r²SCAN run on HfC (hafnium carbide) (space group Fm-3m), Sb in solid solution, element-rich limits at μ_i = μ_i(pure element) or where a vacancy formation energy reaches zero, other compounds neglected (remark: this method missed its lab check) finished: Hf-rich equilibrium activation enthalpy of diffusion via V_C, with its most stable site as the zero of energy = 3.83 eV, equilibrium activation energy for diffusion by the C vacancy mechanism, relative to its most stable site (C-rich limit) = 6.92 eV